DFT results

With r²SCAN+rVV10, we obtain for the etch step (*Si)(*SiH)2SiI + I(g) → (*SiH)2SiI2 + *Si• (I• breaking the Si-Si back bond) on Si(110), with one H on each top Si atom (1.25 nm² cell) a Si-I separation at the saddle point (bond formed in the reaction) of 2.90 Å, a Si-Si interatomic distance at the saddle point, a bond the reaction breaks of 2.72 Å and a lower bound on the imaginary frequency of the first-order saddle point of 186 1/cm.